Within r2SCAN, Ag2Zn(CO3)2 (R-3) (at 300 K) is found to have a cubic anharmonic force as a percentage of the harmonic force at classical thermal displacements of 14, a percentage share of four-phonon interactions in the scattering of heat-conducting phonons of 30 and a percentage of lattice thermal conductivity from wave-like tunnelling of 32.